Calculated properties

Formula; Space group; System; Theory; Remark; Result
CuInSiS4; I-4; -1% biaxial strain in the (001) plane; r2SCAN+D4; -; calculated smallest direct gap 1.986 eV
tetragonal Sc3PdNi2; P4/mmm; -; MACE-MPA-0 (machine-learned potential); -; "elastic constant C44 40.88 GPa; Poisson's ratio (Hill average) 0.325; longitudinal speed of sound in a polycrystal 5.247 km/s; transverse speed of sound in a polycrystal 2.674 km/s; elastic Debye temperature 349.2 K"
Co2TaSi3; P-4m2; -; PET-OMat-S (machine-learned potential); without LO-TO splitting; highest zone-center phonon 352 cm⁻¹
monoclinic LuTaS4; C2/c; uniaxial strain ∥ [001]: +0.5%; MS0; -; calculated band gap 0.73 eV